Calculations on ZrFeAs (space group I4/mmm) with r²SCAN yield an average net Bader charge per Zr atom of 1.45 e, an average net Bader charge per Fe atom of 0.09 e and an average net Bader charge per As atom of -1.54 e. With r²SCAN, we obtain for InZrSeS (space group R3m) an average net Bader charge per In atom of 0.43 e, an average net Bader charge per Zr atom of 1.96 e, an average net Bader charge per Se atom of -1.12 e and an average net Bader charge per S atom of -1.26 e. Calculations on Mg3In (space group P63/mmc) with r²SCAN yield an average net Bader charge per Mg atom of 1.16 e and an average net Bader charge per In atom of -3.47 e. Calculations on C4N5S3Cl3 (space group P21/m) with r2SCAN+rVV10 yield an average net Bader charge per C atom of 0.99 e, an average net Bader charge per N atom of -1.33 e, an average net Bader charge per S atom of 1.12 e and an average net Bader charge per Cl atom of -0.22 e. Calculations on La4RuAg3 (space group P4/mmm) with r²SCAN yield an average net Bader charge per La atom of 1.25 e, an average net Bader charge per Ru atom of -1.52 e and an average net Bader charge per Ag atom of -1.16 e. With r²SCAN, we obtain for Mn2WSi (space group P4/mmm) an average net Bader charge per Mn atom of -0.11 e, an average net Bader charge per W atom of 0.30 e and an average net Bader charge per Si atom of -0.08 e. With r²SCAN, we obtain for Ba3Mg2Au4In2 (space group P-3m1) an average net Bader charge per Ba atom of 1.27 e, an average net Bader charge per Mg atom of 1.36 e, an average net Bader charge per Au atom of -1.62 e and an average net Bader charge per In atom of -0.04 e. Calculations on TlCu(SeO4)(OH) (space group P21/m) with r2SCAN+U yield an average net Bader charge per Tl atom of 0.84 e, an average net Bader charge per Cu atom of 1.30 e, an average net Bader charge per H atom of 0.62 e, an average net Bader charge per Se atom of 2.92 e and an average net Bader charge per O atom of -1.14 e. With r²SCAN, we obtain for BaCu4Ge2 (space group Cmmm) an average net Bader charge per Ba atom of 1.29 e, an average net Bader charge per Cu atom of -0.06 e and an average net Bader charge per Ge atom of -0.52 e. With r²SCAN, we obtain for Sc5Rh4Al (space group P4/mmm) an average net Bader charge per Sc atom of 1.53 e, an average net Bader charge per Rh atom of -1.65 e and an average net Bader charge per Al atom of -1.07 e. With r2SCAN+U, we obtain for Cu2OCl2 (space group Fddd) an average net Bader charge per Cu atom of 1.10 e, an average net Bader charge per O atom of -1.11 e and an average net Bader charge per Cl atom of -0.54 e. With r²SCAN, we obtain for Ni5GaS (space group P4/mmm) an average net Bader charge per Ni atom of 0.06 e, an average net Bader charge per Ga atom of 0.46 e and an average net Bader charge per S atom of -0.73 e.